Calculated properties

At the r²SCAN+rVV10 level, lanthanum ruthenium fluoride (LaRuF7) in P21/c, monoclinic shows a formation enthalpy of -3.1 eV per atom.
According to r2SCAN, potassium metaantimonate in Fd-3m, cubic has a formation enthalpy of -1.8 eV per atom.
According to r²SCAN+rVV10, Ag3 O3 Sb1 in R-3, rhombohedral has a formation enthalpy of -0.8 eV per atom.
At the r²SCAN+rVV10 level, YNi4PSe4 in P3m1 shows a formation enthalpy of -0.7 eV per atom.
At the r²SCAN+rVV10 level, V2O5 in C2/m shows a formation enthalpy of -2.4 eV per atom. In experiments on V2O5 (Pmmn), the formation enthalpy is -1600 kJ/mol (298 K).
According to r2SCAN, intermetallic FeGa2Al in P63/mmc, hexagonal has a formation enthalpy of 0.0 eV per atom.
At the r²SCAN+U level, C2 Mn1 O6 Sr1 in R-3c, rhombohedral shows a formation enthalpy of -2.2 eV per atom.
At the r²SCAN+rVV10 level, MoMn3As3 in C2/m shows a formation enthalpy of -0.4 eV per atom.
According to r2SCAN, LaRhB in P213 has a formation enthalpy of -0.6 eV per atom.
At the r2SCAN level, Zn3ScN3 in P63/mcm shows a formation enthalpy of -0.5 eV per atom.
At the r²SCAN+rVV10 level, Bi1 F1 Sb1 in P21/c, monoclinic shows a formation enthalpy of -1.1 eV per atom.
At the r2SCAN level, ruthenium iridium oxide (RuIrO3) in P21/m, monoclinic shows a formation enthalpy of -0.7 eV per atom.